When InGa2P2Bi (Cm) is calculated with r2SCAN meta-GGA, the avg. NN distance at the Bi site (4 neighbors) is 2.738 angstrom.
We ran r2SCAN meta-GGA on Zn₂HgBiI₃ (No. 6) and found that its avg. NN distance at the Bi site (4 neighbors) is 2.706 angstrom.